{"formula": "Bi₂O₃", "sg": "Pccn, No. 56", "case": "wavelength: 589", "xc": "HSE06 with independent particles, at 589 nm", "index of refraction at λ = 589 nm (HSE06, if hν is below the direct bandgap)": 2.18, "birefringence Δn at 589 nm from the HSE06 band structure (for a photon energy below the direct gap)": 0.118}